DFT results

GaInSrS4 (I222) by DFT-LDA (remark: doubtful: it includes the strain energy of another functional's geometry) → ΔH_mix relative to SrIn2S4 (I422) and SrGa2S4 (I422) 5.078 meV atom⁻¹